Computed values

## orthorhombic B4P2AsSb (space group Pmm2, #25)
r2SCAN meta-GGA results
calculated widest gap in the density of states around E_F: 0.813 eV
calculated energy separation between the highest filled and lowest empty states: 0.813 eV

## monoclinic CdSnAsSb (space group Cc, #9)
HISS results
calculated widest gap in the density of states around E_F: 0.524 eV
calculated energy separation between the highest filled and lowest empty states: 0.524 eV